Calculated properties

gas-phase dissociation Al(OH)(Me-amd)2 → Al(Me-amd)2 + OH, Me-amd: N,N'-dimethylacetamidinato by B2GP-PLYP-D3(BJ)//ωB97X-D3(BJ) (remark: not checked against measurements) -> bond strength (BDE, 0 K) 5.67 eV
Ru segregant at the Al-terminated Ir(111)/α-Al2O3(0001) coincidence interface, one solute per 0.77 nm² of interface, lattice-matched at 3:1 surface cells with a 30° twist, mismatch strain of -1.1% and -1.1% taken up by Al2O3 by PBEsol (remark: not checked against measurements; an idealized interface, with no sites tried inside the Al2O3; the cell's two interfaces act on each other across the thin layer) -> E_seg at the most favorable segregation site, relative to a substitutional site in bulk Ir (negative if bound) -0.10 eV